Calculated properties

[LDA (VWN)] LaLuAl2O6 (space group P4/mmm): computed E_gap = 3.1 eV
[LAK] CoAg (space group P63/mmc): DOS within ~0.2 eV of EF = 0.429 states/eV per atom, average Fermi velocity = 6.120 10⁵ m/s, spin polarisation in the vicinity of the Fermi level = -43.34 %, max. atomic spin moment ms = 2.024 μB